Calculated properties

aqueous [Ge(C3H2O4)(OH)4]²⁻ (trigonal bipyramidal, singlet, ligand bound by 1 carboxyl O; ligand, in any protonation state: malonate) was studied in ωB97M-V/SMD//B3LYP-D4 with no outer waters, where its Ge–O(carboxyl) Wiberg bond index equals 0.32, its smallest WBI between Ge and coordinated OH⁻ equals 0.65 and its largest Wiberg index between germanium and any coordinated OH⁻ equals 0.75.